First-principles data

| Formula | Symmetry | Method | Formation enthalpy [eV atom⁻¹] |
|---|---|---|---|
| rhombohedral AuSiP | R3m | optB86b-vdW | -0.18 |
| monoclinic CsSbAsF$_{7}$ | Cm | r²SCAN | -2.54 |
| CaMgPt2 | P4/mmm | r²SCAN | -0.85 |
| V2BeBP | P-6m2 | r²SCAN | -0.67 |
| rhombohedral rubidium sodium gold phosphide RbNa$_{2}$Au$_{3}$P$_{2}$ | R$\bar{3}$m | r²SCAN+rVV10 | -0.48 |
| monoclinic sodium manganese oxide NaMn$_{2}$O$_{4}$ | P2/m | r²SCAN+U | -1.97 |
| monoclinic lithium calcium bismuth selenide LiCaBiSe$_{3}$ | Cm | r²SCAN+rVV10 | -1.30 |
| tetragonal ThCuPO | P4/nmm | r²SCAN | -2.18 |